Computed values

HISS predicts that a neutral Cd vacancy (site 2 of 2) in Cd3SnS4 [P4/mmm] (32-atom cell) has a N(E) within ~0.4 eV of E<sub>F</sub> of 0.131 states/eV per atom. AM05 predicts that a neutral Pt-on-Si antisite (next to 2 Pt and 1 Si) in La3Pt2Si4 [C2/m] (27-atom cell) has a N(E) within ~0.4 eV of E<sub>F</sub> of 0.614 states/eV per atom. PBEsol gives Hf incorporated on the Zr sublattice (14-fold site) in intermetallic Zr<sub>6</sub>TiBi<sub>2</sub> [P-62m] (doped with 5.56% hafnium) a N(E) within ~0.4 eV of E<sub>F</sub> of 0.817 states/eV per atom. PBEsol gives niobium boride (Nb<sub>3</sub>B<sub>4</sub>) [Immm] a N(E) within ~0.4 eV of E<sub>F</sub> of 0.297 states/eV per atom. HSE12s predicts that Co incorporated on the Fe sublattice (12-fold site) in epsilon-Fe<sub>5</sub>Al<sub>8</sub> (site fraction 1/10) has a N(E) within ~0.4 eV of E<sub>F</sub> of 0.271 states/eV per atom, a near-E<sub>F</sub> spin polarization of -9.61 %, a cell spin magnetic moment of 23.47 μ_B and a highest spin moment of any atom of 3.025 μ_B. r²SCAN predicts that Mn incorporated on the Ir sublattice in intermetallic La<sub>2</sub>IrPd [Fm-3m] (site fraction 1/8) has a N(E) within ~0.4 eV of E<sub>F</sub> of 0.615 states/eV per atom, a near-E<sub>F</sub> spin polarization of -2.74 %, a cell spin magnetic moment of 3.724 μ_B and a highest spin moment of any atom of 4.408 μ_B. PBEsol gives ordered SrAu<sub>2</sub>Ga<sub>1.5</sub>Al<sub>0.5</sub> [P-4m2] a N(E) within ~0.4 eV of E<sub>F</sub> of 0.439 states/eV per atom. LDA gives Ni incorporated on the Mn sublattice in manganese cobalt boride (Mn<sub>2</sub>CoB<sub>2</sub>) [Cmmm] (doped with 25% nickel) a N(E) within ~0.4 eV of E<sub>F</sub> of 0.803 states/eV per atom, a near-E<sub>F</sub> spin polarization of -16.55 %, a cell spin magnetic moment of 7.617 μ_B and a highest spin moment of any atom of 1.614 μ_B. r²SCAN predicts that a neutral In interstitial in Ca5InGa2 [Fmmm] (32-atom cell) has a N(E) within ~0.4 eV of E<sub>F</sub> of 0.649 states/eV per atom. PBEsol predicts that Cu substituting for Fe in Zr4FeNi [I422] (1 in 4) has a N(E) within ~0.4 eV of E<sub>F</sub> of 1.207 states/eV per atom. r2SCAN+rVV10 gives Cl incorporated on the Se sublattice in zirconium titanium cobalt selenide (Zr<sub>3</sub>Ti<sub>3</sub>CoSe<sub>2</sub>) [P-62m] (doped with 16.7% chlorine) a N(E) within ~0.4 eV of E<sub>F</sub> of 0.728 states/eV per atom. PBEsol gives a neutral N vacancy (next to 6 Ti) in C2 Hf2 N5 Ti5 [P-1] (simulation box of 28 atoms) a N(E) within ~0.4 eV of E<sub>F</sub> of 0.348 states/eV per atom. PBEsol predicts that neutral antisite B on the As sublattice in As1 B2 Nb5 [Fmmm] (simulation box of 32 atoms) has a N(E) within ~0.4 eV of E<sub>F</sub> of 0.355 states/eV per atom. PBEsol gives a neutral Ti-on-Zr antisite (site 2 of 2) in ZrTiN2 [P-3m1] (48-atom cell) a N(E) within ~0.4 eV of E<sub>F</sub> of 0.376 states/eV per atom. LDA predicts that strontium nickel germanide (SrNi<sub>2</sub>Ge) [P6<sub>3</sub>/mmc] has a N(E) within ~0.4 eV of E<sub>F</sub> of 0.627 states/eV per atom. MS-B86bl predicts that C1 N3 Nb3 Zr1 [P3m1] has a N(E) within ~0.4 eV of E<sub>F</sub> of 0.371 states/eV per atom. r²SCAN predicts that Sc incorporated on the Ni sublattice in nickel aluminum oxide (NiAl<sub>2</sub>O<sub>4</sub>) [I4<sub>1</sub>/amd] (site fraction 1/4) has a N(E) within ~0.4 eV of E<sub>F</sub> of 0.160 states/eV per atom, a near-E<sub>F</sub> spin polarization of -100 %, a cell spin magnetic moment of 5 μ_B and a highest spin moment of any atom of 1.507 μ_B. HLE17 gives intermetallic Hf<sub>5</sub>Pd<sub>3</sub> [P4/mmm] a N(E) within ~0.4 eV of E<sub>F</sub> of 0.868 states/eV per atom. r²SCAN predicts that neutral antisite Nb on the W sublattice (next to 2 Nb, 2 Ta and 4 W) in ordered Ta<sub>0.6</sub>Nb<sub>0.4</sub>W [P2/m] (simulation box of 40 atoms) has a N(E) within ~0.4 eV of E<sub>F</sub> of 0.786 states/eV per atom. WC predicts that BV2 [P-3m1] has a N(E) within ~0.4 eV of E<sub>F</sub> of 0.767 states/eV per atom. vdW-DF3-opt2 gives barium platinum phosphide (Ba<sub>4</sub>PtP) [C2/c] a N(E) within ~0.4 eV of E<sub>F</sub> of 0.859 states/eV per atom. HISS predicts that intermetallic TiRh<sub>2</sub>Ni [P4/mmm] has a N(E) within ~0.4 eV of E<sub>F</sub> of 0.574 states/eV per atom. PBEsol predicts that the neutral Ca self-interstitial in calcium lanthanum aluminum silicide (CaLaAl<sub>2</sub>Si<sub>2</sub>) [P-3m1] (simulation box of 24 atoms) has a N(E) within ~0.4 eV of E<sub>F</sub> of 0.418 states/eV per atom. PBEsol predicts that intermetallic Co<sub>2</sub>PtAl<sub>3</sub> [P2/m] has a N(E) within ~0.4 eV of E<sub>F</sub> of 0.462 states/eV per atom, a G<sub>Hill</sub> of 98.85 GPa, a Young's modulus E in the Hill approximation of 253.9 GPa, a Poisson's ratio (Voigt–Reuss–Hill average) of 0.284, an isotropic aggregate V<sub>P</sub> of 6.091 km/s and a transverse wave speed c<sub>T</sub> in a polycrystalline solid of 3.345 km/s.